First-principles data

With r²SCAN+rVV10, we obtain for CmSeI [Pmmn] a formation energy per atom of -1.81 eV per atom.
With DFT (r2SCAN), we obtain for monoclinic O<sub>2</sub>ScSr [P2<sub>1</sub>/m, no. 11] a formation energy per atom of -3.15 eV per atom.
Calculations on monoclinic Cu<sub>6</sub>Sn [P2<sub>1</sub>/m, no. 11] with DFT (r2SCAN) yield a formation energy per atom of 0.03 eV per atom.
With optB86b-vdW, we obtain for monoclinic AlMgS<sub>5</sub>ScZn [Pm, no. 6] a formation energy per atom of -1.40 eV per atom.